At the PBEsol on r2SCAN+rVV10 geometries level, a freestanding (110)-oriented ZrO₂ thin film 10 cation layers thick, cut from the ferroelectric orthorhombic Pca2_1 phase (polar axis c, bare) (remark: not checked against measurements) shows a surface energy σ (mean of both faces) of 1.53 J m-2, a relative energy ΔE referenced to monoclinic P21/c bulk of 406.9 meV per cation, a polymorph energy of the bulk from which the slab was cut, measured from the monoclinic (P21/c) bulk of 52.3 meV per cation and an absolute electrostatic potential energy difference between the vacuum regions on either side of the slab of 0.01 eV.
According to r2SCAN on r2SCAN+rVV10 geometries, an isolated slab with 3 metal-atom layers built from bulk P21/c HfO₂ in the (1̄11) orientation (bare) (remark: not checked against measurements) has a surface energy σ (mean of both faces) of 1.26 J m-2, a relative energy ΔE referenced to monoclinic P21/c bulk of 573.1 meV per cation and an absolute electrostatic potential energy difference between the vacuum regions on either side of the slab of 0.00 eV.
According to PBEsol on r2SCAN+rVV10 geometries, a freestanding (001)-oriented Hf₀.₅Zr₀.₅O₂ thin film 6 cation layers thick, cut from the ferroelectric orthorhombic Pca2_1 phase (polar axis c, Hf and Zr in alternate planes, with 4 H2O taken up on each face and 1 × (H⁺ taken off on the positive face and H⁺ added on the negative face) per 26 Å² cell) (remark: not checked against measurements) has a surface energy σ (mean of both faces, relative to the crystal and free H2O at 0 K) of -1.12 J m-2, a relative energy ΔE taking the bulk m-phase (P21/c) and isolated H₂O at 0 K as zero of -251.6 meV per cation and a polymorph energy of the bulk from which the slab was cut, measured from the monoclinic (P21/c) bulk of 55.8 meV per cation.